DFT results

We ran TASK on Al on Si's site near the interface of pseudomorphic Si0.75Ge0.25 on Si(001) (2.0 Å into the Si from interface 1, at a site bonded to 4 Si) (remark: one site in one model; shallow levels aren't counted) and found that its charge state stable throughout the band gap of Si0.75Ge0.25 is -1 e.

We ran DFT-HSE06 on a Si dangling bond (backed by three O) with added O near the interface of SiO2 on Si0.75Ge0.25(110) strained to Si (4.3 Å into the amorphous SiO2 from interface 2) (remark: one site in one model; shallow levels aren't counted; a lower structure may be missing) and found that its charge state stable throughout the band gap of Si0.75Ge0.25 is -1 e.